Crystal  Space group  System  Method  Remark  Result  measured
Mg6S5Se(010) surface  #12  11.1 Å thick layer  HSE12s  -  theoretical bandgap energy 2.7 eV  -
Hf6In5Sb  #65  Tl_In (site 2 of 3), 1 in every 15 substituted  LDA  -  DOS near EF (about ±0.4 eV) 0.630 states/eV per atom  -
LuVO4  C2/c  -  DD-r2SCANH  -  theoretical largest gap near EF 4.611 eV; theoretical E_LUMO − E_HOMO 4.611 eV  LuVO4 (I41/amd): band gap = 3.8 eV (single crystal)
Ga2Al10As3P5Sb4  #8  -  optPBE-vdW  -  ΔHf -0.4 eV per atom  -
TiMo2NbC4  #12  -  r2SCAN+SOC  doubtful: it includes the strain energy of another functional's geometry  ΔHf -0.5 eV per atom  -
Sr2Au2Al(100) surface  #43  10.8 Å thick layer  r2SCAN+D4+SOC  -  work function φ 2.9 eV  -
NbPt2  #71  -  WC  -  DOS near EF (about ±0.2 eV) 0.552 states/eV per atom; average Fermi velocity 6.118 10⁵ m/s  -
LiMgFeO3  C2  neutral Li vacancy, 36-atom cell  mBEEF  -  total magnetic moment per cell 1 μ_B; highest spin moment of any atom 4.045 μ_B  -
GdLa2O3  #164  -  r2SCAN  -  DOS near EF (about ±0.2 eV) 0.449 states/eV per atom; spin polarization near the Fermi level -11.19 %; isotropic shear modulus μ (Hill approximation) 72.13 GPa; VRH Young's modulus 183.5 GPa; elastic modulus C11 228.8 GPa; elastic modulus C12 71.18 GPa  -
Hf5VC2N4  #156  -  r2SCAN  -  cell parameter a 3.189 Å; c-axis lattice parameter 15.51 Å  -
TiNi2Al5(100) surface  #139  3.9 Å thick layer  LDA  -  DOS near EF (about ±0.2 eV) 0.836 states/eV per atom  -
SrCaGe(110) surface  #216  5.2 Å thick layer  PBEsol  -  theoretical bandgap energy 0.3 eV  -